{"compound": "CaSr2I6", "system": "sheet", "method": "HSEsol", "E_vac − E_CBM [eV]": 2.4}
{"compound": "AgSbS2 (silver antimony sulfide)", "space_group": "No. 13", "system": "(001) face, slab thickness = 10.8 Å", "method": "hybrid DFT (HSE06)", "E_vac − E_CBM [eV]": 3.8}
{"compound": "CsNaTe", "space_group": "P4/nmm", "system": "(100) surface, 7.9 Å film", "method": "hybrid DFT (HSE06)", "E_vac − E_CBM [eV]": 2.0}
{"compound": "PtRbO6I", "space_group": "No. 149", "system": "(11-20) face, slab thickness = 7.8 Å", "method": "hybrid DFT (HSE06)", "E_vac − E_CBM [eV]": 4.8}
{"compound": "Ca3N2 (calcium nitride)", "space_group": "No. 164", "system": "(11-20) face, slab thickness = 7.7 Å", "method": "r2SCAN+rVV10", "E_vac − E_CBM [eV]": 2.0}
{"compound": "ZnCd4S4Se", "space_group": "No. 44", "system": "(100) face, slab thickness = 8.1 Å", "method": "DFT (r2SCAN)", "E_vac − E_CBM [eV]": 4.1}
{"compound": "ZrS2 (zirconium disulfide)", "system": "sheet", "method": "DFT (LDA)", "E_vac − E_CBM [eV]": 5.4}
{"compound": "Hg2CdTe3", "space_group": "No. 9", "system": "(010) face, slab thickness = 6.9 Å", "method": "DFT-PBEsol", "E_vac − E_CBM [eV]": 4.0}
{"compound": "Pb4SnS4Se", "space_group": "Imm2", "system": "(010) surface, 11.8 Å film", "method": "HISS+SOC", "E_vac − E_CBM [eV]": 3.4}
{"compound": "CaSiN2 (calcium silicon nitride)", "space_group": "No. 122", "system": "(110) face, slab thickness = 3.7 Å", "method": "MS1", "E_vac − E_CBM [eV]": 1.7}
{"compound": "CsAuF6 (cesium hexafluoroaurate)", "space_group": "No. 148", "system": "(11-20) face, slab thickness = 8.0 Å", "method": "DFT (r2SCAN)", "E_vac − E_CBM [eV]": 6.2}
{"compound": "CaYAgS3", "space_group": "P21/m", "system": "(001) surface, 8.8 Å film", "method": "DFT (r2SCAN)", "E_vac − E_CBM [eV]": 3.6}
{"compound": "SrBa2S3", "space_group": "No. 71", "system": "(001) face, slab thickness = 13.2 Å", "method": "hybrid DFT (HSE06)", "E_vac − E_CBM [eV]": 1.3}
{"compound": "SnLaSbO6", "space_group": "No. 149", "system": "(11-20) face, slab thickness = 8.0 Å", "method": "hybrid DFT (HSE06)", "E_vac − E_CBM [eV]": 4.0}
{"compound": "MgCN2", "space_group": "R-3m", "system": "(10-10) surface, 7.5 Å film", "method": "SCAN+rVV10", "E_vac − E_CBM [eV]": 3.7}
{"compound": "CdCu2GeSTe3", "space_group": "No. 8", "system": "(010) face, slab thickness = 12.7 Å", "method": "hybrid DFT (HSE06)", "E_vac − E_CBM [eV]": 4.3}
{"compound": "Al3Ga2As5", "space_group": "No. 8", "system": "(010) face, slab thickness = 6.0 Å", "method": "DFT-PBEsol", "E_vac − E_CBM [eV]": 5.0}
{"compound": "RhAsP", "space_group": "No. 4", "system": "(100) face, slab thickness = 16.2 Å", "method": "DFT (r2SCAN)", "E_vac − E_CBM [eV]": 5.1}
{"compound": "InCuSrSe3", "space_group": "No. 11", "system": "(010) face, slab thickness = 8.1 Å", "method": "HSE12", "E_vac − E_CBM [eV]": 3.4}
{"compound": "Mo3S2Se4", "system": "sheet", "method": "HISS", "remark": "doubtful", "E_vac − E_CBM [eV]": 3.8}
{"compound": "MnMg2Cl6", "system": "neutral Mn-on-Mg antisite in a sheet, 27 atoms per supercell", "method": "vdW-DF", "E_vac − E_CBM [eV]": 4.5}
{"compound": "Sb2S3 (antimony trisulfide)", "space_group": "No. 11", "system": "sheet, 3 layers thick", "method": "EV93", "E_vac − E_CBM [eV]": 3.5}
{"compound": "HfH2Se2", "space_group": "No. 12", "system": "(010) face, slab thickness = 11.4 Å", "method": "hybrid DFT (HSE06)", "E_vac − E_CBM [eV]": 4.5}
{"compound": "NbTeI3", "space_group": "P2/c", "system": "sheet, 2 layers", "method": "DFT (LDA)", "E_vac − E_CBM [eV]": 4.7}